First-principles data

Task: estimate the RPBE result for the (111) surface of orthorhombic Fe3B (Pnma) (slab: large).
Answer: RPBE-calculated oxygen adsorption energy ΔE_O* -0.967 eV

Q: What does r2SCAN give for rhombohedral AgIn$_{7}$Nb$_{8}$F$_{48}$ (#148)?
A: The ΔE$_{f}$ is -3.00 eV per atom.

Task: estimate the r2SCANh result for tetragonal Zn$_{8}$Ga$_{16}$Ge$_{7}$N$_{32}$Te (#121) (without spin polarization).
Answer: ΔE$_{f}$ -0.41 eV per atom

Q: What does r2SCAN give for orthorhombic Mg$_{4}$Te$_{3}$S (#25)?
A: The optical dielectric constant is 4.78.